Simulation summary

[r2SCAN ΔSCF] cubic diamond (carbon), substitutional sulfur atom next to a substitutional aluminum atom (S_C–Al_C), charge -1, atom: Al with 3 C at 1.74 to 1.75 Å and 1 S at 1.99 Å, part of the defect (remark: such values missed their lab check, which had only other elements; one k-point can split like atoms by about 0.3 eV): Al 2p core-level binding energy shift relative to substitutional Al on the C site in charge state -1 = 0.61 eV, initial-state component of the Al 2p XPS chemical shift, referenced to aluminum substituting for carbon in the -1 charge state = 0.68 eV, final-state contribution to the Al 2p core-level shift relative to Al on the C site in charge state -1 = -0.07 eV
[PBEsol ΔSCF on HSE06 geometries] amorphous Al2O3/amorphous InGaZn4O7 heterostructure, Al atom (bonded to 4 O at 1.82 to 2.09 Å and 1 Zn at 2.77 Å; 1.9 Å from the defect's centre; 0.1 Å into the amorphous InGaZn4O7 from the interface) at an O vacancy (charge 0; 0.1 Å into the amorphous Al2O3 from the interface) in a stack (remark: atoms' shifts narrowly missed their lab check; one small model of the interface; includes a wider rearrangement of the stack; the frozen core made Al's shifts 12% off in test molecules): defect-induced shift in the Al 2p binding energy of the same atom = -0.34 eV, initial-state part of the defect-induced Al 2p BE shift (same atom, with vs. without the defect) = 0.28 eV, final-state term of ΔEB(Al 2p) relative to the same atom in the defect-free model = -0.62 eV